Formula & Space group & Method & Result \\
\hline
Na2C2 & Pnma & r2SCAN & net magnetic moment 0.0 μB per atom \\
CuGaBr4 & P-42c & r2SCAN+rVV10 & density 4.49 g/cm³; energy above competing phases -27 meV/atom; cohesive energy 2.94 eV/atom \\